DFT results

| Formula | Space group | Case | Functional | Result |
|---|---|---|---|---|
| Al-Mn-Ni compound Al2MnNi | P4/mmm, tetragonal | under biaxial strain of -4.5% in the (100) plane | DFT (r2SCAN) | density of states within about 0.2 eV of the Fermi level 0.396 states/eV per atom; mean Fermi velocity 5.366 10⁵ m/s; spin polarisation near the Fermi level -11.10 %; largest spin moment on one atom 2.757 μB |
| Ni2Ag3Cu2Ga | Pmmm | at 6 GPa | DFT (PBE) | longest distance from Cu to its first shell of neighbours 2.747 Å; change in volume -4.247 % |